Computed values

With r2SCAN+rVV10, we obtain for orthorhombic Sn₃O₂F₂ (Pnma, #62) a magnetic moment per atom of 0.00 μB per atom.
Calculations on Ir3Ge7-type trimolybdenum heptaantimonide (spin polarization neglected) with DFT-r2SCAN yield a volumetric mass density of 8.51 g/cc, a cohesion energy of 3.47 eV atom⁻¹ and a DOS(EF) of 0.90 per eV per atom.
With vdW-DF-cx, we obtain for rhombohedral Cs₄Au₃ (R3̄m, #166) a formation energy of -0.18 eV atom⁻¹.
With DFT-r2SCAN, we obtain for tetragonal LaVO4 (I41/amd) a self-trapped hole level depth of 1.06 eV and a self-trapping energy for holes of 0.40 eV.
With r2SCAN+U+rVV10, we obtain for the (101) surface of TiO(NO3)2 (I212121) (remark: may be polar) a surface energy per unit area of 0.51 J/m2.
Calculations on tetragonal Sr₂TiGeO₆ (P4/mmm, #123) with DFT-r2SCAN yield a formation energy of -2.97 eV atom⁻¹.
With DFT-r2SCAN, we obtain for tetragonal ordered Cs₀.₅Li₀.₅CaReO₅ (P4/nmm, #129) a Wulff-averaged surface energy of 0.18 J/m2, a Wulff area fraction of the main facet family of 62 %, a degree of flatness of the equilibrium particle shape of 4.42, a degree of elongation of the equilibrium particle shape of 1 and a nanoparticle formation energy (size 5 nm) of -2.303 eV atom⁻¹.
With r2SCAN+D4, we obtain for the (101) surface of LiHTeO4 (Pc) (remark: may be polar) a surface energy per unit area of 0.72 J/m2.
Calculations on monoclinic ordered LiCuHg₀.₅Zn₀.₅Sn₀.₅Si₀.₅S₄ (P2, #3) with DFT-r2SCAN yield a B0 of 58 GPa.
Calculations on orthorhombic Cd₃₁MoTe₂₄Se₈ (Cmm2, #35) with r2SCAN+rVV10 yield a volumetric mass density of 5.75 g/cc, a formation energy with respect to competing phases of 50 meV atom⁻¹ and a cohesion energy of 2.53 eV atom⁻¹.
With an optimally tuned hybrid with spin-orbit coupling, we obtain for tetragonal ordered Hg₀.₅Cd₀.₅SiAs₂ (I4̄, #82) a calculated VBM–CBM gap of 0.88 eV.
Calculations on monoclinic La₂BC (C2/m, #12) with DFT-PBEsol yield a V/N of 22.6 Å^3/atom.
With r2SCAN0, we obtain for rhombohedral Rb₂Ca₃Bi₂O₉ (R32, #155) a calculated minimum vertical gap between the valence and conduction bands of 4.33 eV and a volumetric mass density of 5.59 g/cc.
Calculations on hexagonal Ba₅(BO₃)₃Br (P6₃/m, #176) with DFT-r2SCAN yield a calculated VBM–CBM gap of 3.01 eV.
With DFT-r2SCAN, we obtain for monoclinic Hf₅TaC₄ (C2/m, #12) a B0 of 194 GPa.
With LAK, we obtain for cubic titanium nickel stannide (TiNiSn) (F4̄3m, #216) a volumetric mass density of 6.94 g/cc. Experiment gives it a density of 7.14 g/cm³ (AgAsMg type, powder, X-ray density).